DFT results

BN [F4̄3m], C–Si defect pair (C_{B}–Si_{B}), charge +1, spin 1/2, about Cs symmetry, nucleus: B with 4 N at 1.54 to 1.57 Å, 2.32 Å from the atom with the most spin, mean of 2 alike; r2SCAN on HSE06 geometries (remark: this charge is never the stable one); quadrupole coupling eQVzz/h of ¹¹B: 0.43 MHz; net spin on the atom (in its Voronoi cell): 0.020 electrons